Simulation summary

Y4AuHg in P4/mmm by DFT (PBEsol) => mass per unit volume 7.946 g/cm³, mean nearest-neighbor separation 3.112 angstrom, lattice parameter a 3.591 angstrom, cell parameter along the c axis 12.21 angstrom, mean Hg-site bond distance (CN = 8) 3.167 angstrom
TaNb2Ru8Co in Cm, -1.5% biaxial strain parallel to (001), zero out-of-plane strain by r2SCAN meta-GGA => mean nearest-neighbor separation 2.669 angstrom, minimum distance from Ru to its nearest neighbors 2.655 angstrom, maximum first-shell bond length around ruthenium 2.767 angstrom
Ca2HgO2I2 in C2/m by HLE17 => optical absorption threshold at 10 per micron 3.691 eV, reflectance at 589 nm 13.14 %, 589 nm refractive index 2.137, k at 589 nm 0.000, 193 nm refractive index 1.816, k at 193 nm 1.658
Ga2Si4O11 in P-1, in the Al2Si4O11 lattice by r2SCAN+D3(BJ) (remark: doubtful) => directional harmonic mean hole mass ⟨1/mh*⟩⁻¹ 5.196 m₀
LuTeSe2O in P4/nmm by HSE06 hybrid DFT => theoretical VBM–CBM gap 0.00 eV
IrCo5 in P-62m by vdW-DF-C09 => DOS within ~0.2 eV of EF 1.341 states/eV per atom, electron spin polarization in an energy window around EF 2.06 %, largest atomic spin magnetic moment 1.590 μ_B
Y2Nb3FeGe4 in C222, in the Y2TaNb3Ge4 lattice by r2SCAN meta-GGA => DOS within ~0.2 eV of EF 0.387 states/eV per atom, electron spin polarization in an energy window around EF 31.31 %, largest atomic spin magnetic moment 2.879 μ_B
GeSSe in P2 by RPA@r2SCAN => ΔHf -0.37 eV atom⁻¹
ordered Hf0.5Zr0.5O3 in Pm by DFT-LDA => theoretical direct band gap 3.319 eV
La4PtSeS2 in Imma, Imma order with 62% unlike pairs by HISS+SOC (remark: doubtful: it includes the strain energy of another functional's geometry) => total energy with respect to the P2/m-ordered phase 7.231 meV atom⁻¹
ZnNi3S4 in P-43m by DFT (PBEsol) => mass per unit volume 4.860 g/cm³, mean nearest-neighbor separation 2.237 angstrom, lattice parameter a 5.018 angstrom, mean Zn-site bond distance (CN = 4) 2.317 angstrom
In4SbAs3Si4S4 in R3m by MS0 => DOS within ~0.4 eV of EF 0.058 states/eV per atom
perovskite BaSnO3, 2 GPa by PET-OMAD-S (machine-learned potential) => bulk modulus K 158 GPa; vs expt.: BaSnO3 (cubic, Pm-3m) at ambient pressure: bulk modulus = 146 GPa (ceramic)
MoPd4Ag in Pmmm by EAM (force field) => atomic volume 15.6 Å³ per atom
Cs2CeCl6 in Fm-3m by r2SCAN meta-GGA (remark: doubtful) => directional harmonic mean hole mass ⟨1/mh*⟩⁻¹ 2.278 m₀
ordered Mg0.5Zn0.375Cd0.125Se in C2 by DFT (PBEsol) => conduction-band effective mass 0.14 m₀